Compound & Symmetry & Case & Method & Remark & Result \\
\hline
orthorhombic ordered Hf0.5Zr0.5O2 & Pmmn & -1.5% biaxial strain in the (001) plane & PBEsol & - & average electron effective mass 0.94 m_0 \\
Be2Zn3S4Se & R3m & - & PBEsol & - & softest optical mode frequency at q = 0 (negative if unstable) 46.85 cm^-1; one-third of the trace of the high-frequency dielectric tensor 6.048; long-wavelength index of refraction (isotropic average) 2.459; birefringence Δn (n_e − n_o) 0.030 \\
PtNi3 & P2/m & at 4 GPa & PBE & - & mean atomic volume 12.2 Å^3/atom \\
Pb4Zr2Sb2O13 & Imm2 & - & rSCAN & - & m_h* (harmonic average over directions) 0.964 m_0 \\
orthorhombic intermetallic TiNiAl & Amm2 & - & PBE & doubtful: it includes the strain energy of another functional's geometry & heat of formation -0.47 eV per atom \\
orthorhombic ordered Si0.75Ge0.25O2 & Pmmm & +1.5% uniaxial strain along [100], other dimensions held & GLLB-SC & - & computed minimum vertical band gap 6.292 eV \\
tetragonal ordered Sn0.0625Ge0.0625Si0.875 & P-42m & - & PET-OMAD-S (machine-learned potential) & - & mean atomic volume 20.9 Å^3/atom \\
orthorhombic molybdenum rhenium sulfide Mo3ReS8 & Pmm2 & +1.5% uniaxial strain along [010] & PBE+D3(BJ) & - & mean atomic volume 17.4 Å^3/atom \\
trigonal InBAl4N6 & P3m1 & - & LDA & - & computed energy gap 1.39 eV \\
orthorhombic-I hafnium(IV) oxide & Pbca & +1.6% biaxial strain in the (100) plane, other dimensions held & PBEsol & - & average nearest-neighbor distance ⟨d_NN⟩ 2.107 angstrom; minimum first-shell distance around O 2.065 angstrom; longest O–neighbour distance in the first coordination sphere 2.225 angstrom \\
monoclinic Ga3Al3As5Sb & Cm & +2% biaxial strain in the (001) plane, other dimensions held & r2SCAN & - & m_h* (harmonic average over directions) 0.171 m_0; energy difference ΔE with respect to the unstrained lattice 9.831 meV per atom; half-trace of the in-plane stress tensor (compression negative) 3.219 GPa \\
monoclinic ordered WS1.5Se0.5 & P2/m & - & r2SCAN+D3(BJ) & - & density ρ 8.070 g/cc; average nearest-neighbor distance ⟨d_NN⟩ 2.423 angstrom; lattice constant a 5.538 angstrom; cell parameter along the b axis 3.201 angstrom; lattice parameter c 12.60 angstrom; ∠(a, c) of the conventional cell 90.48 ° \\